Calculated properties

We ran DFT (PBEsol) on Fe$_3$Zn$_4$ (P6$_3$/m) and found that its average transport spin polarization P (phonon scattering only) is 91 %, its highest spin polarisation of the phonon-limited conductivity along any direction is 93 %, its abs(mean current spin polarization), e–ph scattering only is 91 % and its lowest principal resistivity ρ$_{min}$ at 300 K (phonon scattering only) is 8.38 micro-ohm cm. We ran HSE06 hybrid DFT on KLiS (P4/nmm) and found that its calculated E$_g$ is 4.2 eV. We ran AMSET without the carriers' screening of phonons (r²SCAN's bands fitted to HSE06's, with spin-orbit coupling) on BeCdGe$_2$P$_4$ (I$\bar{4}$) and found that its AMSET-calculated hole mobility μ$_h$ at 600 K is 123 cm² V⁻¹ s⁻¹, its maximum p-type power factor at 600 K from AMSET is 42.7 μW/(cm K²), its S (AMSET, p = 10¹⁹ cm⁻³, T = 600 K) is 390 μV K⁻¹, its dimensionless figure of merit at 600 K, optimized over hole concentration, for an assumed phonon thermal conductivity is 1.21, its AMSET-calculated p-type mobility at 600 K along the axis with the second-highest mobility is 126 cm² V⁻¹ s⁻¹ and its inverse hole lifetime due to polar phonons in the impurity-free crystal at 600 K is 26.5 per ps. We ran MPB, on r²SCAN with the gap of HSE06 on LiNb$_2$O$_5$ (P1) and found that its shortest wavelength with anomalous dispersion in a waveguide is 1548 nm. We ran r2SCAN meta-GGA on Ag2ZnGa (Fm-3m) and found that its mean atomic volume is 16 Å3/atom. We ran r2SCAN meta-GGA on Cr$_4$SnSe$_8$ (F$\bar{4}$3m) (remark: without scattering by electrons or spins; metallic, and in good metals electrons carry most of the heat; the lattice part leaves out scattering by electrons, so may be too high) and found that its lattice thermal conductivity κ$_a$ at 300 K from r2SCAN BTE calculations is 6.98 W m⁻¹ K⁻¹, its lattice thermal cond. κ$_{latt}$ ∥ b (T = 300 K, r2SCAN, Boltzmann eq.) is 6.98 W m⁻¹ K⁻¹, its c-axis lattice thermal conductivity at 300 K from the Boltzmann transport equation with r2SCAN is 6.98 W m⁻¹ K⁻¹, its κ$_L$ (avg., isotopically pure, 300 K, r2SCAN-BTE) is 7.09 W m⁻¹ K⁻¹ and its phonon thermal conductivity κ$_{ph}$ in the direction where it is highest, from the Boltzmann equation with r2SCAN at 300 K is 6.98 W m⁻¹ K⁻¹. When the (103) surface of Sc2BiO (P4/nmm) is calculated with r2SCAN meta-GGA, the specific surface energy is 0.1 J/m2. When InSnS$_3$ (P$\bar{3}$1m) is calculated with r²SCAN+rVV10, the bulk modulus B is 32 GPa. When ZnInAsSe (R3m) is calculated with HSE06 hybrid DFT, the phonon thermal conductivity along a at 300 K from the BTE with HSE06 force constants is 9.38 W m⁻¹ K⁻¹, the HSE06-BTE κ$_l$ ∥ b at 300 K is 9.38 W m⁻¹ K⁻¹, the HSE06 lattice thermal conductivity κ$_{lat}$ in the c direction at 300 K from the phonon Boltzmann equation is 9.79 W m⁻¹ K⁻¹, the phonon mean free path at 50% cumulative lattice thermal conductivity at 300 K (BTE, HSE06) is 109.3 nm, the orientation-averaged phonon thermal conductivity at 300 K excluding phonon-isotope scattering (BTE with the HSE06 hybrid functional) is 9.64 W m⁻¹ K⁻¹ and the proportion of heat-carrying phonon scattering due to 4-phonon interactions at 300 K (Peierls-Boltzmann equation, HSE06 hybrid functional) is 13.0 %. We ran r2SCAN meta-GGA on Nb$_3$Al$_2$ (P4/mbm) and found that its E$_{form}$ is -0.3 eV per atom. When Na$_2$Sr$_2$Ag$_{15}$ (R$\bar{3}$m) is calculated with r2SCAN meta-GGA, the middle principal plasma frequency normalised by the highest is 0.91, the solar absorptivity of a planar surface is 18 %, the visible light transmission (VLT) at 200 nm film thickness is 0.00 %, the −ε$_1$/ε$_2$ at 555 nm is 3.08, the reflectance at 555 nm is 85 % and the ΔR between polarizations at 555 nm is 11 points. We ran r2SCAN meta-GGA on the (01$\bar{1}$1) surface of BaCu$_2$SnSe$_4$ (P3$_1$21) and found that its specific surface energy is 0.5 J/m2.